Calculated properties

* In4NP3 (11-20) surface [P3m1], 8.0 Å film: BEEF-vdW (remark: doubtful: it includes the strain energy of another functional's geometry) surface energy σ 0.45 J/m2
* Hf3Co2Ga4 [P3]: BEEF-vdW average DOS within approximately ±0.4 eV of the Fermi level 0.515 states/eV per atom
* HfFeGa5 [P4/mmm]: GGA-PBEsol cell volume per atom 15.7 Å3/atom
* h-tungsten trioxide [P63/mcm], neutral O vacancy (next to 1 W), 24-atom cell: HSE06 theoretical widest gap in the density of states around EF 2.134 eV, theoretical energy gap between occupied and unoccupied states 0.000 eV [measured: undoped WO3 (γ, monoclinic I): band gap 2.6 eV (298 K)]
* SrLa4Pt4, (100)-oriented film, about 10 Å thick (on the ordered crystal's own axes), with Sc for the outermost La: GGA-PBEsol theoretical electronic band gap 0.00 eV
* Ba2LaCu5S6 [C2/m], N at the S position (3-fold site), 1 in 12: PET-OMat-S+D3(BJ) (machine-learned potential) ΔE_sub 2.65 eV
* Ba3Ga2Ge2 [Immm]: r²SCAN formation energy from the elements -0.68 eV per atom
* WMoS2Te2 [P21/m], Sb substituting for Mo, 1 in 4: LDA average DOS within approximately ±0.4 eV of the Fermi level 0.401 states/eV per atom
* YPd2Ga, (100)-oriented film, about 7 Å thick, with Al for the outermost Ga: GGA-PBEsol mean nearest-neighbour distance 2.601 Å, thickness between the outermost atoms 6.038 Å, substituent–host nearest-neighbor distance in the film 2.533 Å
* GaAl2C [P63/mmc], (10-10) surface, 5.3 Å film: LDA average DOS within approximately ±0.2 eV of the Fermi level 0.378 states/eV per atom
* stannite copper zinc germanium selenide [I-42m], Sb at the Se position, 1 in 16: N12 theoretical energy gap between occupied and unoccupied states 0.000 eV
* Nb4VC2N3 [Amm2], neutral Nb vacancy (site 2 of 4), 50-atom cell: r²SCAN mean radial shift ⟨Δr⟩ of the defect's first neighbours (negative if inward) 0.134 Å, maximum atomic displacement in the host lattice 0.156 Å